DFT results

formula  space group  case  method  result
β-mercury(II) sulfide  -  under uniaxial strain of +3.6% in the [110] direction, other dimensions fixed  SevenNet-l3i5 (machine-learned potential)  strain energy Es 7.599 meV per atom; uniaxial normal stress (compression negative) 2.465 GPa
Ga4InHgTe8  P-42m  -  HSE06 hybrid DFT  average DOS within approximately ±0.4 eV of the Fermi level 0.292 states/eV per atom
InAlGa2Mn2  Pmm2  ordered Pmm2 structure with 100% unlike-atom pairs  GGA-PBEsol  average DOS within approximately ±0.4 eV of the Fermi level 0.573 states/eV per atom; electron spin polarization in an energy window around EF -8.58 %; largest local magnetic moment (spin contribution) 1.610 μ_B; ΔE relative to the Amm2 configuration 1.337 meV per atom
Ca2CrSbO6  C2/m  -  r2SCAN meta-GGA  volume per atom 11.6 A^3/atom